Computed values

According to vdW-DF-cx, monoclinic ordered BaSi₀.₅Ge₀.₅O₃ (P2₁, monoclinic) has a calculated VBM–CBM gap of 4.09 eV.
According to mBJ, orthorhombic ZrSnSiGeO₈ (Pmmm, orthorhombic) has a calculated VBM–CBM gap of 2.71 eV.